compound  symmetry  system  method  result
Nb₄Mo₂Si₃Ge  Imma  -  PET-OMat-S (machine-learned potential)  B0 195 GPa
LaScP2  R-3m  on the lattice of LaYP2  HSE06 hybrid DFT  D(E) averaged from about 0.2 eV below to about 0.2 eV above EF 0.030 states/eV per atom
Y₅C  R-3m  under uniaxial strain of +1.2% in the [1-100] direction  r2SCAN meta-GGA  unit cell dimension a 3.631 angstrom; lattice constant c 45.37 angstrom; calculated density 4.426 g/cc; average nearest-neighbor distance 3.027 angstrom; min. C–1NN distance 2.478 angstrom; longest C bond length in the first coordination shell 2.497 angstrom
Cd₂MgS₃  I4/mmm  -  r2SCAN meta-GGA  formation energy from the elements -1.0 eV per atom